Calculated properties

| crystal | case | functional | remark | result |
|---|---|---|---|---|
| one Ar atom on free-standing monolayer h-BN with a triangular 16-atom hole (ten B and six N) whose 12 rim atoms are replaced by O | the relaxed defect's two sides differ, and one is called the upper | r²SCAN+rVV10 | r2SCAN+rVV10 missed its lab check on the few such cases measured | upper-side physisorption binding energy, negative if binding is favourable -0.088 eV |
| atomic Cl on the Si-terminated NbSi2(10-12) surface | 1.0 Cl atoms/nm², most stable site | BEEF-vdW on rescaled rev-vdW-DF2 geometries | the same calculation in rev-vdW-DF2 missed its lab check on pure metals; a host atom moved far off its site | reaction energy of HCl(g) → Cl* + ½ H2(g), negative if exothermic -1.21 eV |